First-principles data

Crystal; Symmetry; Functional; Remark; net magnetic moment μ [μ_B/atom]
LaCo2Ga; Pmma; r2SCAN; the magnetic order is undecided; 0.00